With PBE, we obtain for tetragonal ordered HgSe0.2Te0.8 [I-4, tetragonal] a volume of 36.3 Å³ per atom.

With PBEsol, we obtain for hexagonal FeMnIn2O6 [P-6m2, hexagonal] (+1.5% biaxial strain parallel to (0001)) a lattice constant a of 3.400 Å, a lattice constant c of 11.84 Å, a density of 6.115 g/cm³, a mean distance to the nearest neighbour of 1.996 Å, a shortest distance from Mn to its first shell of neighbours of 1.891 Å and a longest distance from Mn to its first shell of neighbours of 1.963 Å.

Calculations on monoclinic Ga2InScO6 [Cm, monoclinic] (+2% biaxial strain parallel to (001)) with PBE yield an electron effective mass of 0.25 electron masses.

With PBE+D3(BJ), we obtain for monoclinic ordered ZrS0.75Se0.75Te0.5 [Pm, monoclinic] a volume of 24.6 Å³ per atom.

With GW (G0W0@PBEsol), we obtain for trigonal ordered CdS0.25Se0.75 [P3m1, trigonal] a theoretical band gap of 1.22 eV.

With SevenNet-l3i5 (machine-learned potential), we obtain for orthorhombic ordered Ba0.5Sr0.5RuO3 [Amm2, orthorhombic] a lowest optical phonon at the zone centre (negative if imaginary) of 87.49 cm⁻¹.

Calculations on hexagonal AlB7Sb8 [P-6m2, hexagonal] with r2SCAN+rVV10 (remark: doubtful: it includes the strain energy of another functional's geometry) yield a formation energy of 0.86 eV per atom.

Calculations on rhombohedral ordered Mg0.5Zn0.5GeO3 [R3, rhombohedral] with MACE-MPA-0+D3(BJ) (machine-learned potential) yield a volume of 10.0 Å³ per atom.

Calculations on tetragonal SnZrPb2O6 [P4mm, tetragonal] with MACE-MPA-0 (machine-learned potential) yield a volume of 14.7 Å³ per atom.

Calculations on orthorhombic NiHg2NaF7 [Imma, orthorhombic] with PBE+U yield a lattice constant a of 7.520 Å, a lattice constant b of 7.744 Å and a lattice constant c of 11.32 Å.

Calculations on a sheet of HfVS4 with LDA yield a magnetic moment of 0.14 μB per atom.

With EAM (force field), we obtain for TiWAl2 [Cmmm] a volume of 17.4 Å³ per atom.